According to LDA, a ZnAl2(001) slab (No. 71) (t_film = 4.2 Å) has a mean density of states in a window of roughly ±0.2 eV centred on E_F of 0.446 states/eV per atom.
At the GGA-PBE level, a TiPdSi2(010) slab (No. 26) (t_film = 14.3 Å) shows a mean density of states in a window of roughly ±0.2 eV centred on E_F of 0.588 states/eV per atom.
According to optB88-vdW, a sheet of Pt4Se7Te (Cm) (2 layers) has a mean density of states in a window of roughly ±0.2 eV centred on E_F of 0.201 states/eV per atom.
According to vdW-DF2, a 2D form of TiSSe (No. 156) (1 layer thick) has a mean density of states in a window of roughly ±0.2 eV centred on E_F of 0.238 states/eV per atom.
According to vdW-DF-C09, a thin film exposing the (0001) face of HfSn2 (about 13 Å thick, with lead in place of the outermost tin) has a mean density of states in a window of roughly ±0.2 eV centred on E_F of 0.666 states/eV per atom.
According to GGA-PBE, the (010) surface of NiCu2 (Immm) (3.6 Å film) (remark: doubtful) has a mean density of states in a window of roughly ±0.2 eV centred on E_F of 0.902 states/eV per atom.
According to WC, Al2MnCu (No. 123) has a mean density of states in a window of roughly ±0.2 eV centred on E_F of 0.451 states/eV per atom, an avg. Fermi velocity v_F of 4.301 10⁵ m/s, a spin polarisation in the vicinity of the Fermi level of -18.51 % and a max. atomic spin moment m_s of 1.964 μ_B.
At the r²SCAN level, Ti2GaAs3 (No. 187) shows a mean density of states in a window of roughly ±0.2 eV centred on E_F of 0.330 states/eV per atom.
According to revPBE, a MgAg(110) slab (No. 221) (t_film = 4.6 Å) (remark: doubtful) has a mean density of states in a window of roughly ±0.2 eV centred on E_F of 0.465 states/eV per atom.
At the GGA-PBEsol level, LiCaMg2 (No. 123) (remark: doubtful) shows a mean density of states in a window of roughly ±0.2 eV centred on E_F of 0.564 states/eV per atom.
At the GGA-PBE level, a Cu3Ga(0001) slab (No. 194) (t_film = 8.5 Å) shows a mean density of states in a window of roughly ±0.2 eV centred on E_F of 0.363 states/eV per atom.
At the r²SCAN level, an ordered Zr0.5Ti0.5Si(100) slab (No. 31) (t_film = 7.5 Å) shows a mean density of states in a window of roughly ±0.2 eV centred on E_F of 0.526 states/eV per atom.
According to GGA-PBEsol, VMoN2 (P-3m1) has a mean density of states in a window of roughly ±0.2 eV centred on E_F of 0.465 states/eV per atom and an avg. Fermi velocity v_F of 5.011 10⁵ m/s.
At the GGA-PBEsol level, a Ru2CoNi(110) slab (No. 47) (t_film = 6.3 Å) shows a mean density of states in a window of roughly ±0.2 eV centred on E_F of 1.271 states/eV per atom, a spin polarisation in the vicinity of the Fermi level of 2.03 % and a max. atomic spin moment m_s of 1.068 μ_B.
According to GGA-PBEsol, a FeMoSi2(001) slab (No. 4) (t_film = 4.7 Å) has a mean density of states in a window of roughly ±0.2 eV centred on E_F of 0.896 states/eV per atom, a spin polarisation in the vicinity of the Fermi level of -33.07 % and a max. atomic spin moment m_s of 1.770 μ_B.
At the revPBE level, a thin film exposing the (110) face of copper(II) selenide (about 8 Å thick, with tellurium in place of the outermost selenium) shows a mean density of states in a window of roughly ±0.2 eV centred on E_F of 1.059 states/eV per atom.
At the GGA-PBE level, the (110) surface of ZrCu2Cd (Fm-3m) (4.5 Å film) shows a mean density of states in a window of roughly ±0.2 eV centred on E_F of 0.850 states/eV per atom.
At the GGA-PBEsol level, a thin film exposing the (001) face of Li2AgSn2 (ca. 10 Å thick, in the ordered crystal's own setting, outermost Li sites occupied by Zn) (remark: doubtful) shows a mean density of states in a window of roughly ±0.2 eV centred on E_F of 0.556 states/eV per atom.
At the vdW-DF2 level, a Ti2PBr(11-20) slab (No. 187) (t_film = 8.4 Å) shows a mean density of states in a window of roughly ±0.2 eV centred on E_F of 0.796 states/eV per atom.
According to GGA-PBE, MoSi3C4 (No. 156) has a mean density of states in a window of roughly ±0.2 eV centred on E_F of 0.175 states/eV per atom, an isotropic shear modulus μ (Hill approximation) of 141.4 GPa, a modulus of elasticity (Hill average) of 347.6 GPa, a C11 of 431.6 GPa, a C12 of 125.4 GPa and a C13 of 79.96 GPa.
At the LDA (VWN) level, the (001) surface of AuZr2 (I4/mmm) (17.1 Å film) shows a mean density of states in a window of roughly ±0.2 eV centred on E_F of 1.024 states/eV per atom.
According to LDA (VWN), a titanium monosilicide(010) slab (No. 65) (t_film = 12.4 Å) has a mean density of states in a window of roughly ±0.2 eV centred on E_F of 0.682 states/eV per atom.
At the r2SCAN+rVV10 level, a FeTi2S4(001) slab (No. 12) (t_film = 5.0 Å) (remark: doubtful) shows a mean density of states in a window of roughly ±0.2 eV centred on E_F of 0.587 states/eV per atom.
According to r²SCAN, the (100) surface of K2Au3 (Immm) (9.7 Å film) (remark: doubtful) has a mean density of states in a window of roughly ±0.2 eV centred on E_F of 0.164 states/eV per atom.